When a surface Y atom (bonded to 5 O, and to S of the adsorbate; 0.9 Å below the adsorbate-free surface's top heavy atom; one of 3 alike) beside reacted EtSH (split into C2H5S (on Y) and H (on O)) on bare bixbyite Y2O3(111) (coverage 0.52 per nm²) is calculated with PBEsol ΔSCF on r2SCAN+rVV10 geometries (remark: its lab check passed, but had no case like this; its calibration, in a metal, may not carry over; other products may be lower; less sure for a transition metal in a compound), the Y 3d5/2 BE (vs. E_vac of the adsorbate-free surface, one-point calibration to experiment) is 160.80 eV.